Calculated properties

| Crystal | Symmetry | Functional | Result |
|---|---|---|---|
| Rh<sub>2</sub>VTa<sub>5</sub> | P-4m2 | DFT (r2SCAN) | Ta 5d electron count per atom (filled states) 4.0; centre of gravity of the occupied Ta 5d states with respect to the Fermi energy -2.46 eV; V 3d electron count per atom (filled states) 3.8; centre of gravity of the occupied V 3d states with respect to the Fermi energy -1.68 eV; Rh 4d electron count per atom (filled states) 8.1; centre of gravity of the occupied Rh 4d states with respect to the Fermi energy -3.46 eV |
| NpNi4Hg | F-43m | DFT (r2SCAN) | Hg 5d electron count per atom (filled states) 9.8; centre of gravity of the occupied Hg 5d states with respect to the Fermi energy -8.16 eV |
| ScLaBa<sub>3</sub>S<sub>6</sub> | R-3c | r2SCAN+rVV10 | Ba 5p electron count per atom (filled states) 6.0; barycentre of the filled part of the Ba 5p band referenced to the valence band edge E<sub>v</sub> -11.76 eV; La 5d electron count per atom (filled states) 1.9; La 4f electron count per atom (filled states) 0.2; barycentre of the filled part of the La 4f band referenced to the valence band edge E<sub>v</sub> -0.98 eV; Sc 3d electron count per atom (filled states) 1.6 |
| ZnFe<sub>2</sub>Y<sub>5</sub> | I4/mcm | DFT (r2SCAN) | Y 4d electron count per atom (filled states) 2.2; centre of gravity of the occupied Y 4d states with respect to the Fermi energy -1.36 eV; Fe 3d electron count per atom (filled states) 6.8; centre of gravity of the occupied Fe 3d states with respect to the Fermi energy -2.32 eV; Zn 3d electron count per atom (filled states) 9.9; centre of gravity of the occupied Zn 3d states with respect to the Fermi energy -7.00 eV |